Calculations on *SiF<sub>4</sub> → *SiF<sub>3</sub> + *F on t-WSi<sub>2</sub>(112) (tetragonal phase, Si-terminated) with rev-vdW-DF2 (remark: not checked against measurements) yield a reaction energy relative to isolated adsorbed species, without coadsorbate interactions of -1.05 eV.
With transition-state theory on rev-vdW-DF2//r²SCAN+rVV10, we obtain for the reaction H* + H* → H2(g) (recombinative desorption) at two top atoms that surface each other across a trough (Ge-H and Ge-H) on H-terminated Ge(110) (1.36 nm² slab cell) (remark: r2SCAN+rVV10 missed its lab check on barriers) a log k (base 10, s⁻¹), 300 °C of 1.7, a log k (base 10, s⁻¹), 400 °C of 3.7 and a log k (base 10, s⁻¹), 500 °C of 5.1.
With PBEsol + dilute-defect thermodynamics, we obtain for a Hf vacancy in tetragonal Al-Hf compound Al<sub>3</sub>Hf (space group No. 139) (TiAl3 prototype, Pearson symbol tI8) (remark: not checked against measurements) an effective defect formation energy in the stoichiometric compound at low temperature of 1.88 eV.
With r²SCAN+rVV10, we obtain for P42/nmc-phase Hf<sub>0.5</sub>Zr<sub>0.5</sub>O<sub>2</sub> whose cation sites are 6.25% Gd and whose O sites are 1.56% vacant, the vacancies compensating the dopant (in-plane cell vectors of the polar phase's (001) plane scaled by -3% biaxial strain, own orientation of lowest energy, one special quasi-random Hf<sub>15</sub>Zr<sub>15</sub>Gd<sub>2</sub>O<sub>63</sub> cell) an average QTAIM atomic charge of Gd of 2.22 e, an average QTAIM atomic charge of Hf of 2.72 e, an average QTAIM atomic charge of Zr of 2.70 e and an average QTAIM atomic charge of O of -1.36 e.
With DFT (PBEsol), we obtain for the band of the umbrella of CH3 bonded to O (2 modes per cell) at the reacting site after the step O-H* + SiPh(OMe)3 → O-SiPh(OMe)2* + MeOH on α-cristobalite SiO<sub>2</sub>(101) surface with 4.9 single silanol groups per nm² (lateral cell size 1.6 nm²) (remark: not checked against measurements; the product may have lower forms; rough, from few k-points) an integrated IR absorption intensity per cell, summed over both in-plane polarisations of 5.1 km/mol.
Calculations on hexagonal Zr-Ni-Al compound ZrNiAl (space group No. 189) (at the r2SCAN equilibrium geometry) with DFT (r2SCAN) yield a Fermi velocity averaged over the Fermi surface of 4.00 ×10⁵ m/s.
With PBE0-D3(BJ), we obtain for the gas-phase reaction HfCp2Cl2 + NH3 → HfCp2Cl(NH2) + HCl (remark: not checked against measurements) a ΔH(298 K) of reaction of 95.1 kJ mol⁻¹ and an entropy of reaction, ΔS<sub>rxn</sub> (T = 298 K, P = 1 bar) of 0 J/(mol K).
Calculations on the reaction SiH* → H* + Si* on W(110) with rev-vdW-DF2 (remark: not checked against measurements) yield a reaction energy relative to isolated adsorbed species, without coadsorbate interactions of -0.34 eV.
With transition-state theory on r²SCAN+rVV10, we obtain for the reaction Ru(chd)(CO)3 → Ru(chd)(CO)2* + CO* (Ru(chd)(CO)3 = tricarbonyl(1,3-cyclohexadiene)ruthenium) at a full inhibitor layer of butylphosphonic acid (bound by BuPO3H2 → PC4H10O3* + ½ H2; 5.6 per nm²), less one molecule per cell, on bare TiN(100) (1.78 nm² cell, gas at 10 Pa) (remark: not checked against measurements; from a constrained structure, not a true saddle; the final products' energy is unknown; with estimated vibrations) a log10(r<sub>net</sub> / s⁻¹) per site at 150 °C, competing reactions neglected of -46.2, a log10(r<sub>net</sub> / s⁻¹) per site at 250 °C, competing reactions neglected of -37.9 and a log10(r<sub>net</sub> / s⁻¹) per site at 350 °C, competing reactions neglected of -32.3.
Calculations on gaseous GaMe(OAc) (name: (acetato)(methyl)gallium) with ωB97M-V//ωB97X-D3(BJ) yield a Ga 4s character of the added electron's orbital in the geometry-optimised anion of 33 %, a Ga 4p character of the added electron's orbital in the geometry-optimised anion of 30 %, a C 2p character of the added electron's orbital in the geometry-optimised anion of 22 %, a fraction of the excess-electron orbital not spanned by the occupied free-atom shells at the anion equilibrium geometry of 5 % and an rms radius of the anion orbital holding the extra electron after geometry relaxation of 2.0 Å.
Calculations on the gas-phase reaction e + SiH<sub>3</sub>(NiPr<sub>2</sub>) → SiH<sub>3</sub> + NiPr<sub>2</sub>⁺ + 2e with rearrangement of the cation with B2GP-PLYP-D3(BJ)//ωB97X-D3(BJ) (remark: not checked against measurements) yield a reaction threshold energy from thermochemistry at 0 K of 8.78 eV.
Calculations on an extra Rh atom in hydrogenated amorphous silicon nitride (SiN:H) with 20% H (charge +2, mean over cells' lowest sites) with DFT (r2SCAN) (remark: the glass is a bond-switching model; the guest binds to a flaw of the glass in some cells) yield a net atomic charge of Rh from Bader analysis of 0.33 e and a net spin moment of 1 μ_B.
With hybrid DFT (HSE06), we obtain for interstitial H near the interface of amorphous Al2O3 on amorphous InGa3Zn2O8 (3.0 Å into the amorphous InGa3Zn2O8 from interface 2, bonded to 1 O at charge +1, bonded to 1 Ga + 1 In at charge -1, Fermi level at the VBM of amorphous InGa3Zn2O8, against H2 molecules) (remark: one site in one model; its depth differs with its charge; not checked against measurements) a formation energy of the +1 charge state of -3.19 eV.
Calculations on InAs (F-43m) with C on 3.12% of the In sites (5.6×10²⁰ cm⁻³) (periodic array of neutral dopants, at the undoped r2SCAN+rVV10 lattice, no spin-orbit coupling) with TASK on r²SCAN geometries (remark: not checked against measurements; its carriers are neither clearly free nor bound) yield a change in VBM energy due to doping, with the host atom cores as reference of -0.024 eV, a fraction of spectral weight preserved at the valence band edge of 94 % and a VBM weight on C of 0.3 %.
With DFT (r2SCAN), we obtain for polar orthorhombic (Pca21) ZrO<sub>2</sub> with Zn on 3.12% of the cation sites and compensating vacancies on 1.56% of the O sites (biaxially strained (0%) (001) film, one Zr<sub>31</sub>ZnO<sub>63</sub> special quasi-random supercell, monodomain state, direction 1 the long axis and direction 3 the polar axis, with P measured from fluorite) (remark: not checked against measurements) an elastic constant C<sub>11</sub> of 331 GPa, an elastic constant C<sub>22</sub> of 370 GPa, an elastic constant C<sub>33</sub> of 374 GPa, an elastic constant C<sub>23</sub> of 124 GPa, an elastic constant C<sub>13</sub> of 100 GPa and an elastic constant C<sub>12</sub> of 126 GPa.
With HSE06 on r²SCAN geometries, we obtain for a Ga atom (neighbours O at 1.82, 1.85 and 1.89 Å; nearest metal Zn at 3.16 Å; 1.84 Å from the defect) with the most spin in its sphere at an O vacancy (charge +1; the missing O was bonded to 2 In, 1 Ga and 1 Zn; nearest metals Ga at 1.8 Å, Zn at 2.3 Å, In at 2.4 Å, In at 3.1 Å and Ga at 3.7 Å) in InGaZnO<sub>4</sub> (amorphous, low density, 5.24 g/cm³) (remark: a learned potential made the glass; this form is never the stable one in HSE06) a N<sub>s</sub>↑ − N<sub>s</sub>↓ in the atom's PAW sphere of 0.106 electrons, an on-site p spin magnetisation within the PAW radius of 0.098 electrons and a d contribution to the atomic spin moment inside the PAW sphere of 0.008 electrons.